DFT results

With r²SCAN, we obtain for intermetallic MnAu6Al [I4/mmm] a Mn local moment of 4.11 Bohr magnetons. Calculations on intermetallic V2Mo5Cr [Pbam] with r²SCAN yield an electronic density of states at the Fermi level N(EF) of 0.44 per eV per atom. With r²SCAN+rVV10, we obtain for the lithium strontium plutonium bromide LiSrPuBr6 [P-31c] a dNN(Li–Br) of 2.74 Å, a dNN(Pu–Br) of 2.87 Å and a dNN(Sr–Br) of 3.04 Å. With r²SCAN+rVV10, we obtain for Rb2SSe2Sn [P-1] an energy above the convex hull of 0.0 meV/atom, a cohesive energy (E_coh) of 3.35 eV atom⁻¹, a density ρ of 3.84 g/cm³ and a SOC-corrected formation energy of -1.083 eV atom⁻¹. Calculations on zircon-type ytterbium arsenate with r²SCAN yield a magnitude of e²qQ/h at the O site of 7.93 MHz and a highest NQR transition frequency for O of 2.37 MHz. Calculations on NSiTi2 [P63/mmc] with r²SCAN yield a n(Ti 3d) per atom summed over filled states of 2.8, an occupied Ti 3d band centre relative to EF of -3.00 eV, a n(Si 3p) per atom summed over filled states of 2.9, an occupied Si 3p band centre relative to EF of -3.87 eV, a n(N 2p) per atom summed over filled states of 4.1 and an occupied N 2p band centre relative to EF of -5.72 eV. Calculations on Tl2AgTaS4 [P21/c] with r²SCAN+rVV10 yield a heat of formation of -0.7 eV atom⁻¹. Calculations on the manganese iron rhodium silicide MnFeRhSi [F-43m] with r²SCAN yield a dNN(Fe–Si) of 2.51 Å, a dNN(Mn–Fe) of 2.51 Å and a dNN(Rh–Si) of 2.51 Å. Calculations on CaGa6Al2 [Immm] with r²SCAN yield an electronic density of states at the Fermi level N(EF) of 0.28 per eV per atom. With r²SCAN, we obtain for intermetallic CoNi2Be3 [Cmmm] a heat of formation of -0.4 eV atom⁻¹. Calculations on the strontium tungsten nitride Sr2WN3 [P-1] with r²SCAN yield a single-crystal elastic constant C24 of -1.6 GPa, a single-crystal elastic constant C25 of -1.7 GPa, a single-crystal elastic constant C26 of 4.3 GPa, a single-crystal elastic constant C34 of 14.1 GPa, a single-crystal elastic constant C35 of 4.4 GPa and a single-crystal elastic constant C36 of 2.7 GPa. With r²SCAN+rVV10, we obtain for Ba2FIO [Cmme] a dNN(Ba–O) of 2.48 Å, a dNN(Ba–F) of 2.65 Å and a dNN(Ba–I) of 3.78 Å. Calculations on FeSc2PuO8 [Cmmm] with r²SCAN+U yield an unsigned on-site spin magnetic moment (Fe, w/ SOC) of 3.93 Bohr magnetons and an unsigned on-site spin magnetic moment (Pu, w/ SOC) of 1.19 Bohr magnetons. Calculations on intermetallic Zr3Co2Zn3 [P-62m] with r²SCAN yield a maximum ρλ over the transport axes of 18.4 ×10⁻¹⁶ Ω m². Calculations on LiRh2Si2 [P4/mbm] with r²SCAN yield an unscreened Drude ħω_p of 4.30 eV, a lowest of the three principal unscreened plasma energies of 4.23 eV, an energy of the lowest-lying plasmon of 20.81 eV, a solar energy absorption of an opaque layer of 48 %, a visible light transmission (VLT) through a 10 nm film of 33 % and a bandwidth of hyperbolic dispersion of 0.00 eV. With r²SCAN+rVV10, we obtain for CuPO3F·2H2O [P21/c] a single-crystal elastic constant C11 of 49.3 GPa, a single-crystal elastic constant C12 of 21.2 GPa, a single-crystal elastic constant C13 of 26.7 GPa, a single-crystal elastic constant C22 of 58.7 GPa, a single-crystal elastic constant C23 of 21.1 GPa and a single-crystal elastic constant C33 of 62.3 GPa. Calculations on the zirconium molybdenum silicide Zr2Mo3Si4 [Pnma] with r²SCAN yield a maximum ρλ over the transport axes of 40.5 ×10⁻¹⁶ Ω m². With r²SCAN, we obtain for C2NSc2Y2 [C2/m] a principal EFG component Vzz at the Y site of 8.37 ×10²¹ V/m², an EFG asymmetry parameter η at the Y site of 0.91, a principal EFG component Vzz at the Sc site of -3.41 ×10²¹ V/m², an EFG asymmetry parameter η at the Sc site of 0.93, a magnitude of e²qQ/h at the Sc site of 18.2 MHz and a highest NQR transition frequency for Sc of 3.53 MHz. Calculations on intermetallic NiPt6Cu [C2/m] with r²SCAN yield a Ni 3d partial density of states at the Fermi level per eV per Ni atom of 1.04, a Pt 5d partial density of states at the Fermi level per eV per Pt atom of 1.13 and a Cu 3d partial density of states at the Fermi level per eV per Cu atom of 0.27. Calculations on LaSTe [P4/nmm] with r²SCAN+rVV10 yield a reflectance at a wavelength of 450 nm of 20 %, a reflectance at a wavelength of 550 nm of 38 %, a reflectance at a wavelength of 633 nm of 48 % and a reflectance at a wavelength of 650 nm of 49 %. With r²SCAN, we obtain for intermetallic Sr2Rh2Cu15 [R-3m] an interband contribution to ε2 at 3 eV of 11 and an interband contribution to ε2 at 5 eV of 4.4. With r²SCAN, we obtain for intermetallic Sr3Ni4Sn4 [Immm] a Sr 4d partial density of states at the Fermi level per eV per Sr atom of 0.43, a Ni 3d partial density of states at the Fermi level per eV per Ni atom of 0.73, a Sn 5s partial density of states at the Fermi level per eV per Sn atom of 0.031 and a Sn 5p partial density of states at the Fermi level per eV per Sn atom of 0.62. Calculations on the scandium niobium carbide ScNb3C4 [Cmmm] with r²SCAN yield an electronic density of states at the Fermi level N(EF) of 0.29 per eV per atom. Calculations on intermetallic CaHgPb [P63/mmc] with r²SCAN yield a n(Hg 5d) per atom summed over filled states of 9.9, an occupied Hg 5d band centre relative to EF of -7.94 eV, a n(Pb 6s) per atom summed over filled states of 1.8, an occupied Pb 6s band centre relative to EF of -9.04 eV, a n(Pb 6p) per atom summed over filled states of 3.9 and an occupied Pb 6p band centre relative to EF of -2.31 eV. With r²SCAN, we obtain for intermetallic Mg2Co3Sn [R-3m] a G-modulus of 61.0 GPa, a Young's modulus of 153 GPa, a Poisson ratio of 0.25, a density ρ of 6.14 g/cm³, a bulk modulus (K) of 104 GPa and an elastic anisotropy index Aᵁ of 0.20. Calculations on the titanium tantalum germanide Ti2Ta3Ge3 [P63/mcm] with r²SCAN yield an unscreened Drude ħω_p of 2.90 eV, a lowest of the three principal unscreened plasma energies of 1.98 eV, an energy of the lowest-lying plasmon of 20.09 eV, a solar energy absorption of an opaque layer of 47 %, a visible light transmission (VLT) through a 10 nm film of 19 % and a bandwidth of hyperbolic dispersion of 0.00 eV. With r²SCAN, we obtain for the rubidium manganese hydride Rb3Mn2H9 [R-3c] an effective mass of electrons of 13.00 m0. With r²SCAN+rVV10, we obtain for manganese gallium selenide (MnGa2Se4) [P-42m] an effective mass of electrons of 0.22 m0. With r²SCAN, we obtain for ordered Sr0.5Ca0.5Ag [Pmma] an incompressibility of 34 GPa. Calculations on Sc3Co8Al [R3m] with r²SCAN yield a principal EFG component Vzz at the Al site of -0.09 ×10²¹ V/m², an EFG asymmetry parameter η at the Al site of 0.00, a magnitude of e²qQ/h at the Al site of 0.305 MHz and a highest NQR transition frequency for Al of 0.092 MHz. With r²SCAN, we obtain for the thorium vanadium boride ThVB4 [Cmmm] a volume of 11 Å³ per atom. With r²SCAN+rVV10, we obtain for C8H15FN6O4S [P-1] a principal EFG component Vzz at the S site of -19.8 ×10²¹ V/m², an EFG asymmetry parameter η at the S site of 0.27, a magnitude of e²qQ/h at the S site of 33.3 MHz, a highest NQR transition frequency for S of 16.8 MHz, a principal EFG component Vzz at the F site of 28.6 ×10²¹ V/m² and an EFG asymmetry parameter η at the F site of 0.06.